At the r2SCAN level, YNb$_{2}$C$_{3}$ (P$\bar{3}$m1) shows a theoretical density of 6.86 g/cm³, an energy above the lowest-energy combination of other phases of 35 meV per atom, a cohesive energy per atom of 7.22 eV per atom and an electronic DOS g(E$_{F}$) of 0.24 per eV per atom. According to r2SCAN, with faces that a learned potential relaxed and DFT didn't, Ta$_{8}$CoSiSb$_{4}$H$_{2}$ (I422) (face: (0 0 1)) has an E$_{f}$ (5 nm NP, from slabs relaxed by MLIP, not DFT) of 0.227 eV per atom.